Formula & Symmetry & Functional & Result \\
\hline
hexagonal ZrN & P6$_3$/mmc & r2SCAN & mean Bader charge (Zr) 1.89 e; mean Bader charge (N) -1.89 e \\
monoclinic La$_8$RuAg$_2$ & C2/m & r2SCAN & permittivity at 633 nm (ε1) -8.5; permittivity at 633 nm (ε2) 20 \\
Sr2TiRh4As3 & P-4m2 & r2SCAN & interband ε2 (0.5 eV) 53; interband ε2 (0.75 eV) 26; interband ε2 (1 eV) 24; interband ε2 (1.25 eV) 20; interband ε2 (1.5 eV) 15; interband ε2 (2 eV) 16 \\
orthorhombic Ra$_4$SeS$_3$ & Cmmm & HSE06 & computed least direct gap 3.19 eV; computed band gap with spin-orbit coupling 2.98 eV; computed least direct gap with spin-orbit coupling 2.98 eV \\
ZrAgZn10 & Pmmm & r2SCAN & resistivity times mean free path along worst axis 26.5 ×10⁻¹⁶ Ω m² \\
tetragonal La$_5$Sc$_4$ & I4/mmm & r2SCAN & resistivity times mean free path along worst axis 21.8 ×10⁻¹⁶ Ω m²; spin polarisation of current 11 % \\
trigonal La$_3$Ni$_2$Ru$_2$P$_4$ & P$\bar{3}$m1 & r2SCAN & volume 18.9 Å³ per atom \\
tetragonal U$_2$Cu$_2$As$_3$O & P4/nmm & r2SCAN & electrons per atom (filled shells, U 6d) 2.2; band centre from the Fermi level (filled shells, U 6d) -4.15 eV; electrons per atom (filled shells, U 5f) 2.9; band centre from the Fermi level (filled shells, U 5f) -0.77 eV; electrons per atom (filled shells, Cu 3d) 9.7; band centre from the Fermi level (filled shells, Cu 3d) -3.18 eV \\